When Ta2Be3 (Cmcm) is calculated with RPBE (remark: +1.90 eV and +1.32 eV on other faces), the adsorption energy of H less that of CO by RPBE is 1.20 eV.